DFT results

r2SCAN with HSE06 band edges predicts that the point defect F(S) in AgCuGeHgS₄ in I4̄ (growth conditions most conducive to defect formation) has a ΔH_f (E_F = E_VBM + E_g/2) of 0.66 eV.
r2SCAN meta-GGA gives the (0001) surface of Ti2FeRhSb2 in R3m (ending in Ti over Rh) an electron work function of 3.6 eV.
HSE06 hybrid DFT gives the Al(Si)-Al(Si) associate in sinoite (N₂OSi₂) an E_bind for p-type limit, E_F = E_v (positive if bound) of 0.19 eV, an E_bind for E_F = E_v + E_g/2 (positive if bound) of -0.89 eV, an E_bind for n-type limit, E_F = E_c (positive if bound) of -0.89 eV and an E_bind for neutral defects (positive if bound) of 0.29 eV.
HSE06 hybrid DFT predicts that the Si(In)-Mo(In) associate in c-In₂O₃ has a (3+/4+) thermodynamic transition level above the valence band edge of 1.37 eV, a (3+/4+) thermodynamic transition level below the conduction band edge of 1.23 eV, a (2+/3+) thermodynamic transition level above the valence band edge of 2.27 eV and a (2+/3+) thermodynamic transition level below the conduction band edge of 0.33 eV.
r2SCAN meta-GGA gives the (011) facet of Al₂MgPdPt₂Zr₃ in Amm2 (outermost layer Pt, subsurface Zr, Zr, Pt and Al and, on the other side, outermost layer Mg, subsurface ZrAl) an average surface energy of 1.81 J m⁻² and an azimuthally averaged mean surface stress (tensile > 0) of 1.3 N/m.
HSE06 hybrid DFT predicts that the (201̄) facet of SSi₂Te₃ in Cm (outermost layer Te, subsurface Te and 2 Si, from the bulk band edges) has an E_vac − E_CBM of 4.1 eV.
r2SCAN meta-GGA predicts that the (100) facet of AlAuLa in Pnma (outermost layer La, subsurface Al) has an average surface stress (f_xx + f_yy)/2 (positive in tension) of 0.6 N/m.
r2SCAN meta-GGA gives the (0001) facet of C₄Hf₃Ta in R3̄m (outermost layer Hf, subsurface C, Hf, C and Hf) an electron work function of 4.8 eV.
r2SCAN+rVV10 with HSE06 band edges predicts that the point defect W(Mo) in MoS₄Se₂W₂ in P6̄m2 (growth conditions most conducive to defect formation) has a defect formation energy ΔH_D,q (q = 0, E_F = E_V) of 0.02 eV.
r2SCAN with HSE06 band edges predicts that the point defect Vac(Ge) in CdCu₂GeS₃Te in Cm (growth conditions most conducive to defect formation) has a defect formation energy ΔH_D,q (q = +2, E_F = E_V) of 1.85 eV, a defect formation energy ΔH_D,q (q = +1, E_F = E_V) of 2.40 eV, a defect formation energy ΔH_D,q (q = -1, E_F = E_V) of 3.95 eV and a defect formation energy ΔH_D,q (q = -2, E_F = E_V) of 4.50 eV.
r2SCAN meta-GGA predicts that the (001) facet of F₂HNa in Pnnm (outermost layer F2HNa, subsurface F2HNa) has a calculated forbidden gap width at the crystal surface of 7.67 eV.
HSE06 hybrid DFT gives the (011) facet of CuO₁₄S₂Te₂Y₂ in P1̄ (outermost layer half a plane of O, subsurface half a plane of S₂O₂, O, half a plane of O and Y, from the bulk band edges) an ionisation energy of 10.2 eV.